DFT results

[HSE06 + one-dimensional multiphonon theory] sapphire (alumina), W_Al defect, net spin 1 μB at charge -2 and 0 μB at charge -3 (remark: one charge is never the lowest (negative U); one vibration describes it poorly; a lower state was found; depends on where the coupling is taken; such values missed their lab check badly, and real capture can be far faster): direct multiphonon-emission cross section for conduction-band electron capture at 300 K, q = -2 = 2.9e-23 cm², direct multiphonon-emission cross section for conduction-band electron capture at 450 K, q = -2 = 1.3e-21 cm², electron trapping coefficient at 300 K via direct multiphonon emission, trap charge state -2 prior to capture = 5.4e-16 cm³/s, E_a of the electron capture cross section around 300 K, defect initially in charge state -2 = 0.28 eV